{"formula": "Pt6Ba2GeB", "sg": "R-3m, rhombohedral", "xc": "r²SCAN", "unsigned quadrupole coupling constant (QCC) of B [MHz]": 0.198, "highest zero-field quadrupole resonance frequency of the B nuclei [MHz]": 0.099}